Calculated properties

trigonal CoNi (P-3m1, trigonal) by r2SCAN => bulk modulus B_0 218 GPa
Co2GaB (P-6m2) by r2SCAN => average volume per atom 10.2 Å3/atom
rhombohedral Hf2CdB3 (R-3m, rhombohedral) by r2SCAN => formation energy -0.82 eV atom⁻¹
tetragonal FeAl2Ge (I4mm, tetragonal) by r2SCAN => average volume per atom 16.7 Å3/atom
monoclinic TaWCo4B2 (P2_1/m, monoclinic) by r2SCAN => average volume per atom 10.5 Å3/atom
hexagonal ZrTiWMn3 (P6_3mc, hexagonal), double counting: fixed, bands: pbesol, kelvin: 600 by PBEsol+DMFT at 600 K with a fixed double counting, paramagnetic => paramagnetic DMFT band gap 0.0 eV, DMFT quasiparticle mass enhancement m*/m_b 1.94, DMFT-calculated electronic heat capacity coefficient per f.u. 45.5 mJ/(mol K²), largest PM-state long-lived site magnetic moment along one axis calculated with DMFT 1.04 μB, largest single-axis instantaneous local moment from dynamical mean-field theory 2.33 μB
hexagonal Na2FeAlMo2O10 (P-6m2, hexagonal) by r2SCAN => average volume per atom 13.1 Å3/atom
trigonal Ca2MnAlSi2 (P-3m1, trigonal) by r2SCAN => computed E_gap 0.00 eV
monoclinic Zn3GeO5 (P2_1, monoclinic), no spin by r2SCAN => formation energy -1.68 eV atom⁻¹
tetragonal Au2SnO4 (I-4m2, tetragonal) by r²SCAN+rVV10 => computed lowest direct bandgap 1.12 eV
monoclinic CrGa4Ge (C2/m, monoclinic) by r2SCAN => mass density 6.00 g/cc, formation energy with respect to competing phases 53 meV per atom, cohesive energy per atom 3.15 eV atom⁻¹, N(E_F) 0.13 per eV per atom
monoclinic TeSeO4 (Cc, monoclinic) by AFQMC on cohesion (with the RPA's size correction) => atomisation energy per atom calculated with AFQMC 3.55 eV atom⁻¹, ratio of the correlation contribution to the total cohesive energy 70 %